Within DFT-PBEsol, the (10-10) face of cinnabar-type mercury selenide (P3₁21) (6.1 Å film) is found to have a surface energy of 0.34 J/m².
The (001) face of RuCo₅ (P2/m) (18.6 Å film) was studied in DFT-PBE, where its surface energy equals 2.18 J/m².
Within DFT-PBE, the (100) face of LaCu₂Ge₂ (I4/mmm) (4.2 Å film) is found to have a surface energy of 1.19 J/m².
Within DFT (LDA), the (10-10) face of VTaC₂ (R-3m) (4.4 Å film) is found to have a surface energy of 4.12 J/m².
Within DFT (LDA), the (11-20) face of CoZnAsBr (R3m) (7.0 Å film) is found to have a surface energy of 0.26 J/m².
Within DFT-r2SCAN, the (110) face of α-tungsten monoboride (5.5 Å film) is found to have a surface energy of 2.63 J/m².
The (11-20) face of Cd₂NF (R-3m) (3.5 Å film) was studied in PET-MAD-S 1.6 (machine-learned potential), where its surface energy equals 0.94 J/m².
Within DFT-r2SCAN, the (010) face of ZrRuSi₂ (Pmc2₁) (14.1 Å film) (remark: doubtful: it includes the strain energy of another functional's geometry) is found to have a surface energy of 2.62 J/m².
The (11-20) face of TiWC (P3m1) (4.5 Å film) was studied in PET-OMAD-S (machine-learned potential), where its surface energy equals 3.48 J/m².
The (100) surface of GaAl2SbAs2 (I-4m2) (6.3 Å film) was studied in DFT-PBE, where its surface energy equals 0.62 J/m².
The (100) surface of TiAl (P4/nmm) (8.4 Å film) was studied in DFT (LDA) (remark: doubtful: it includes the strain energy of another functional's geometry), where its surface energy equals 1.70 J/m².
The (11-20) face of In₂AlSbAs₂ (P3m1) (8.7 Å film) was studied in DFT-r2SCAN (remark: doubtful: it includes the strain energy of another functional's geometry), where its surface energy equals 0.47 J/m².
The (100) face of hafnium oxide (Pca2₁) (7.9 Å film) was studied in DFT-r2SCAN (remark: doubtful: it includes the strain energy of another functional's geometry), where its surface energy equals 1.53 J/m².
Within PET-OMat-S+D3(BJ) (machine-learned potential), the (100) face of Zn₅S₄Te (I-4m2) (3.9 Å film) (remark: doubtful: the cells may differ in a second way, such as a distortion that only some of them made, so their differences needn't come from the stated change) is found to have a surface energy of 0.50 J/m².
The (110) face of L10 NiFe (P4/mmm) (3.5 Å film) was studied in DFT-PBEsol, where its surface energy equals 2.68 J/m².
Within DFT-PBEsol, the (111) face of tungsten (Pm-3n) (8.4 Å film) is found to have a surface energy of 3.89 J/m². As measured, W (Im-3m) has a mean surface energy of 2.8 J/m² (crystal-vapor).
The (001) face of B1 zinc oxide (8.5 Å film) was studied in PBE+D3(BJ) (remark: doubtful: it includes the strain energy of another functional's geometry), where its surface energy equals 0.93 J/m².
The (110) surface of Mg2Si (Fm-3m) (11.2 Å film) was studied in r2SCAN+D3(BJ) (remark: doubtful: it includes the strain energy of another functional's geometry), where its surface energy equals 1.08 J/m².
The (110) face of CsCl-type MgSc (12.6 Å film) was studied in SevenNet-0 (machine-learned potential), where its surface energy equals 0.85 J/m².
Within DFT-PBEsol, the (001) face of rock-salt lutetium bismuthide (Fm-3m) (15.5 Å film) (remark: doubtful: it includes the strain energy of another functional's geometry) is found to have a surface energy of 0.61 J/m².
The (10-10) surface of wurtzite GaN (P63mc) (11.2 Å film) was studied in PW91 (remark: doubtful: it includes the strain energy of another functional's geometry), where its surface energy equals 1.54 J/m².
Within DFT-PBEsol, the (110) face of Ru₂Cu₃Al₅ (C2/m) (7.9 Å film) is found to have a surface energy of 1.92 J/m².
The (100) face of GaAl₂ (C2/m) (21.0 Å film) was studied in DFT (LDA) (remark: doubtful: it includes the strain energy of another functional's geometry), where its surface energy equals 0.87 J/m².
Within WC, the (100) surface of HfVO4 (P-421m) (9.3 Å film) (remark: doubtful: it includes the strain energy of another functional's geometry) is found to have a surface energy of 0.99 J/m².
Within PBE+rVV10L, the (010) face of Nb₂AsP (Imm2) (3.4 Å film) (remark: doubtful: it includes the strain energy of another functional's geometry) is found to have a surface energy of 2.05 J/m².
The (11-20) face of TiTaC₂ (R-3m) (7.7 Å film) was studied in WC (remark: doubtful: it includes the strain energy of another functional's geometry), where its surface energy equals 3.90 J/m².
Within DFT-PBEsol, the (11-20) face of cesium hexafluorostannate (P-3m1) (9.4 Å film) is found to have a surface energy of 0.27 J/m².
The (11-20) face of zinc tin nitride (P-6m2) (3.6 Å film) was studied in MACE-MPA-0 (machine-learned potential), where its surface energy equals 1.07 J/m².
Within DFT-PBEsol, the (110) face of Fe₂PtPd (Pmmm) (6.5 Å film) is found to have a surface energy of 2.04 J/m².
The (001) face of rock-salt nickel oxide (10.2 Å film) was studied in DFT-PBE (remark: doubtful: it includes the strain energy of another functional's geometry), where its surface energy equals 0.11 J/m².
Within DFT-PBEsol, the (10-10) surface of hcp Ni (P63/mmc) (10.6 Å film) is found to have a surface energy of 2.35 J/m². When Ni (Fm-3m) is measured, the mean surface energy is 1.82 J/m².
Within DFT-PBEsol, the (11-20) face of Ag₂LiCl₂Br (P3m1) (7.7 Å film) is found to have a surface energy of 0.12 J/m².